Computed values

| Compound | System | Functional | Remark | Result |
|---|---|---|---|---|
| reaction RhCp(CO)2* + H* → Rh(CO)2* + CpH* on Rh(211) | - | harmonic transition-state theory on rev-vdW-DF2 | this method missed its lab check on barriers; a bond is so stretched that an adsorbate may be little more than its pieces; the saddle is only one stage's, and another may be higher; DFT didn't follow the whole path | log10 of the forward rate constant in s⁻¹ (200 °C, per site at unit coverages) 3.6; log10 of the forward rate constant in s⁻¹ (300 °C, per site at unit coverages) 5.2; log10 of the forward rate constant in s⁻¹ (400 °C, per site at unit coverages) 6.3 |
| N<sub>2</sub>H<sub>4</sub>* + Br* -> NH<sub>2</sub>NH* + HBr* on Mo (321) | - | harmonic transition-state theory on r²SCAN+rVV10//rev-vdW-DF2 | the same calculation in rev-vdW-DF2 missed its lab check on barriers; a lower path, on which other bonds change too, may exist | log10 of the forward rate constant in s⁻¹ (200 °C, per site at unit coverages) -8.7; log10 of the forward rate constant in s⁻¹ (300 °C, per site at unit coverages) -4.9; log10 of the forward rate constant in s⁻¹ (400 °C, per site at unit coverages) -2.2; log10 of the backward rate constant in s⁻¹ (300 °C, per site at unit coverages) 9.2 |
| reaction Ir(hfac)* + O* → Ir* + CF3C(O)2CHC(CF3)O* on Ir(211) | hfac: hexafluoroacetylacetonate | harmonic transition-state theory on rev-vdW-DF2 | this method missed its lab check on barriers; the barrier may be too low, as DFT didn't follow the whole path; a much lower path may exist | log10 of the forward rate constant in s⁻¹ (200 °C, per site at unit coverages) -8.9; log10 of the forward rate constant in s⁻¹ (300 °C, per site at unit coverages) -5.2; log10 of the forward rate constant in s⁻¹ (400 °C, per site at unit coverages) -2.6; log10 of the backward rate constant in s⁻¹ (300 °C, per site at unit coverages) 4.4 |
| surface reaction cyclo[C(CH<sub>3</sub>)(SiI<sub>2</sub>)CHCHCHCH](ads) → cyclo[C(CH<sub>3</sub>)(SiI)CHCHCHCH](ads) + I(ads) on PtSi(011) (Si termination, b < a < c setting) | - | harmonic transition-state theory on rev-vdW-DF2 | this method missed its lab check on barriers; the saddle has no imaginary mode on a rigid slab | log10 of the forward rate constant in s⁻¹ (200 °C) 6.7; log10 of the forward rate constant in s⁻¹ (300 °C) 7.7; log10 of the forward rate constant in s⁻¹ (400 °C) 8.5; log10 of the backward rate constant in s⁻¹ (300 °C, per site at unit coverages) 6.1 |
| surface reaction CCCHCHO_ads → CHCHCC_ads + O_ads on single-crystal Cu(111) | - | harmonic transition-state theory on r²SCAN+rVV10//rev-vdW-DF2 | the same calculation in rev-vdW-DF2 missed its lab check on barriers | log10 of the forward rate constant in s⁻¹ (200 °C) -6.1; log10 of the forward rate constant in s⁻¹ (300 °C) -2.9; log10 of the forward rate constant in s⁻¹ (400 °C) -0.7; log10 of the backward rate constant in s⁻¹ (300 °C, per site at unit coverages) 3.1 |
| protonation of adsorbed acac by H<sub>2</sub>O* to form Hacac* and OH* on Ru(0001) | Hacac: acetylacetone (enol), acac: acetylacetonate | harmonic transition-state theory on r²SCAN+rVV10//rev-vdW-DF2 | the same calculation in rev-vdW-DF2 missed its lab check on barriers | log10 of the forward rate constant in s⁻¹ (200 °C, per site at unit coverages) 11.0; log10 of the forward rate constant in s⁻¹ (300 °C, per site at unit coverages) 11.1; log10 of the forward rate constant in s⁻¹ (400 °C, per site at unit coverages) 11.1; log10 of the backward rate constant in s⁻¹ (300 °C, per site at unit coverages) 12.5 |
| dissociation of adsorbed SiH<sub>2</sub>SiH<sub>2</sub> into 2 adsorbed SiH<sub>2</sub> on the Co/Si-terminated CoSi(100) surface | - | harmonic transition-state theory on RPBE//rev-vdW-DF2 | the saddle has no imaginary mode on a rigid slab | log10 of the forward rate constant in s⁻¹ (200 °C) 6.7; log10 of the forward rate constant in s⁻¹ (300 °C) 7.8; log10 of the forward rate constant in s⁻¹ (400 °C) 8.7; log10 of the backward rate constant in s⁻¹ (300 °C, per site at unit coverages) 10.4 |
| reaction HiPr-amd* → iPr-amd* + H* on Ni/Si-terminated NiSi(111) | HiPr-amd: N,N'-diisopropylacetamidine, iPr-amd: N,N'-diisopropylacetamidinate | harmonic transition-state theory on RPBE//rev-vdW-DF2 | - | log10 of the forward rate constant in s⁻¹ (200 °C) 7.5; log10 of the forward rate constant in s⁻¹ (300 °C) 8.5; log10 of the forward rate constant in s⁻¹ (400 °C) 9.2; log10 of the backward rate constant in s⁻¹ (300 °C, per site at unit coverages) 3.5; log10 of the reaction probability per collision from the gas (300 °C) -10.7 |
| surface reaction SiI<sub>2</sub>CH<sub>3</sub>(a) → SiICH<sub>3</sub>(a) + I(a) on the Si termination of hexagonal MoSi<sub>2</sub>(10-11) | - | harmonic transition-state theory on RPBE//rev-vdW-DF2 | the surface itself rearranges | log10 of the forward rate constant in s⁻¹ (200 °C) 11.5; log10 of the forward rate constant in s⁻¹ (300 °C) 11.7; log10 of the forward rate constant in s⁻¹ (400 °C) 11.9; log10 of the backward rate constant in s⁻¹ (300 °C, per site at unit coverages) 5.2 |
| the reaction AlH(N(CH3)2)2* → Al(N(CH3)2)2* + H* on Al/Rh-terminated RhAl(110) | - | harmonic transition-state theory on r²SCAN+rVV10//rev-vdW-DF2 | the same calculation in rev-vdW-DF2 missed its lab check on barriers | log10 of the forward rate constant in s⁻¹ (200 °C) 12.4; log10 of the forward rate constant in s⁻¹ (300 °C) 12.7; log10 of the forward rate constant in s⁻¹ (400 °C) 12.9; log10 of the backward rate constant in s⁻¹ (300 °C, per site at unit coverages) 13.1; log10 of the reaction probability per collision from the gas (300 °C) 0.0 |
| reaction SiF* + H* → HF* + Si* on Si/Ti-terminated C54-TiSi2(131) (axes a < b < c) | - | harmonic transition-state theory on rev-vdW-DF2 | this method missed its lab check on barriers; only an estimate, as no saddle converged | log10 of the forward rate constant in s⁻¹ (200 °C, per site at unit coverages) 5.6; log10 of the forward rate constant in s⁻¹ (300 °C, per site at unit coverages) 6.8; log10 of the forward rate constant in s⁻¹ (400 °C, per site at unit coverages) 7.7; log10 of the backward rate constant in s⁻¹ (300 °C, per site at unit coverages) 11.5 |
| surface reaction AlH(CH<sub>3</sub>)<sub>2</sub>(ads) + TiBr<sub>4</sub>(ads) → AlH(CH<sub>3</sub>)<sub>2</sub>Br(ads) + TiBr<sub>3</sub>(ads) on Al-terminated Al<sub>3</sub>Ti(110) | - | harmonic transition-state theory on rev-vdW-DF2 | this method missed its lab check on barriers; the program warned about an electronic state | log10 of the forward rate constant in s⁻¹ (200 °C, per site at unit coverages) 10.0; log10 of the forward rate constant in s⁻¹ (300 °C, per site at unit coverages) 10.6; log10 of the forward rate constant in s⁻¹ (400 °C, per site at unit coverages) 10.9; log10 of the backward rate constant in s⁻¹ (300 °C, per site at unit coverages) 11.2 |
| splitting of chemisorbed AlH<sub>2</sub>(CH<sub>3</sub>) into adsorbed AlH(CH<sub>3</sub>) and a hydrogen adatom on Al-terminated RuAl(100) | - | harmonic transition-state theory on RPBE//rev-vdW-DF2 | the saddle has no imaginary mode on a rigid slab | log10 of the forward rate constant in s⁻¹ (200 °C) 2.2; log10 of the forward rate constant in s⁻¹ (300 °C) 4.1; log10 of the forward rate constant in s⁻¹ (400 °C) 5.5; log10 of the backward rate constant in s⁻¹ (300 °C, per site at unit coverages) 10.0; log10 of the reaction probability per collision from the gas (300 °C) 0.0 |
| Al(CH<sub>3</sub>)<sub>3</sub>Cl* + Ir(CO)<sub>3</sub>* → Ir(CH<sub>3</sub>)(CO)<sub>3</sub>* + Al(CH<sub>3</sub>)<sub>2</sub>Cl* on IrAl(110) (Al/Ir termination) | - | harmonic transition-state theory on optB88-vdW//rev-vdW-DF2 | the same calculation in rev-vdW-DF2 missed its lab check on barriers; only an estimate, as no saddle converged | log10 of the forward rate constant in s⁻¹ (200 °C, per site at unit coverages) 0.3; log10 of the forward rate constant in s⁻¹ (300 °C, per site at unit coverages) 2.2; log10 of the forward rate constant in s⁻¹ (400 °C, per site at unit coverages) 3.5; log10 of the backward rate constant in s⁻¹ (300 °C, per site at unit coverages) -4.8 |
| splitting of chemisorbed SiCl<sub>2</sub>I<sub>2</sub> into adsorbed SiCl<sub>2</sub>I and an iodine adatom on Si-terminated NbSi<sub>2</sub>(10-12) | - | harmonic transition-state theory on RPBE//rev-vdW-DF2 | the saddle is mainly another motion than the bond's breaking; the reactant is unbound in this method, so this means little | log10 of the forward rate constant in s⁻¹ (200 °C) 9.9; log10 of the forward rate constant in s⁻¹ (300 °C) 10.3; log10 of the forward rate constant in s⁻¹ (400 °C) 10.6 |
| ligand dissociation step Al(N(CH<sub>3</sub>)<sub>2</sub>)(C<sub>2</sub>H<sub>5</sub>)<sub>2</sub>_ads → Al(C<sub>2</sub>H<sub>5</sub>)<sub>2</sub>_ads + N(CH<sub>3</sub>)<sub>2</sub>_ads on the Al-terminated Al<sub>3</sub>Ta(110) slab | - | harmonic transition-state theory on rev-vdW-DF2 | this method missed its lab check on barriers | log10 of the forward rate constant in s⁻¹ (200 °C) 4.9; log10 of the forward rate constant in s⁻¹ (300 °C) 6.4; log10 of the forward rate constant in s⁻¹ (400 °C) 7.5; log10 of the backward rate constant in s⁻¹ (300 °C, per site at unit coverages) 7.8; log10 of the reaction probability per collision from the gas (300 °C) 0.0 |